With HISS, we obtain for an unsaturated Ga bond with As_2O back-bonds near the interface of Al₂O₃ on cation-terminated In₀.₅Ga₀.₅As(001) (0.5 Å into the In0.5Ga0.5As from interface 1, the upper cation-terminated (001) face of In0.5Ga0.5As against Al2O3, total charge -1, reaction: Ga-H + H in a bond of the channel → bare Ga + H2) (remark: one path at one site in one model; the bonds that change differ from those named; not checked against measurements) an energy of the initial state relative to the neutral dangling bond alone, H2 in the gas and an electron at the conduction edge of In0.5Ga0.5As of 0.01 eV, an energy of the transition state relative to the neutral dangling bond alone, H2 in the gas and an electron at the conduction edge of In0.5Ga0.5As of 0.73 eV and an energy of the final state relative to the neutral dangling bond alone, H2 in the gas and an electron at the conduction edge of In0.5Ga0.5As of 0.37 eV.